DFT results

- amorphous Al2O3 with 7.2 F atoms/nm², surface Al atom (bonded to 4 O, and to F of the adsorbate; 3.0 Å below the adsorbate-free surface's top heavy atom) beside reacted HF (split into F (on Al) and H (on O)), θ = 0.90 nm⁻²: r²SCAN ΔSCF on r²SCAN+rVV10 geometries (remark: its lab check passed, but had no case like this; one small patch, and a learned potential made the glass; the surface is metastable, as it has a lower form; its calibration, in a metal, may not carry over; other products may be lower) core-level Al 2p3/2 binding energy (from the vacuum level of the adsorbate-free surface, calibrated to one measured line) 81.88 eV